Calculated properties

1. the Al vacancy on Al-terminated CsCl-type ScAl(100), ideal cut, lowest-energy termination: DFT (r2SCAN) (remark: this method missed its lab check on pure metals' adatoms; uses lower magnetic states in which it wasn't relaxed) migration energy 1.25 eV, E$_{a}$ of diffusion, formation energy included, stoichiometric crystal at 300 °C 1.71 eV
2. iridium(IV) oxide in P4$_{2}$/mnm, #136, Ru diffusing by the vacancy mechanism, replacing iridium, with an iridium-site vacancy as its partner: optB86b-vdW on r²SCAN geometries (remark: not checked against measurements; a lower path may be missing; activation energies built on it missed their lab check) migration energy for three-dimensional diffusion 4.36 eV, energy of the highest solute–vacancy exchange transition state above the lowest-energy solute–vacancy pair 4.09 eV
3. copper dialuminide in I4/mcm, #140, V_CuV_Al: DFT-PBEsol (remark: the same calculation in r2SCAN missed its lab check on diffusion in compounds; a lower path may exist) in-plane migration energy E$_{m}$ (⊥ c) 0.75 eV, sum of defect formation energy and basal-plane migration barrier, stoichiometric crystal at 300 °C 2.88 eV
4. monoclinic zirconium(IV) oxide in P2$_{1}$/c, #14, Ge$_\text{i}$ diffusion, path: the lowest for long-range travel within one plane, charge +4: hybrid DFT (HSE06) (remark: not checked against measurements) migration energy 2.77 eV